initially bare AlN(10-10), after adsorbing 3.2 HCl per nm², 0.93 nm² cell / rev-vdW-DF2//r2SCAN+rVV10 / vacuum potential energy step change from the unmodified surface, relative to the deep-slab potential 1.28 eV